Calculated properties

## c-Si, nearest-neighbor Ge_Si–C_i pair, charge -1, spin 1/2, about Cs symmetry, nucleus: Si with 4 Si at 2.32 to 2.36 Å, 3.69 Å from the atom with the most spin, mean of 2 alike
DFT-HSE06 results
remark: the isotropic part lacks core polarization
isotropic ²⁹Si hyperfine parameter A_iso: -22.3 MHz
axial spin-dipolar term b of the ²⁹Si A-tensor (A∥ = a_iso + 2b): -2.61 MHz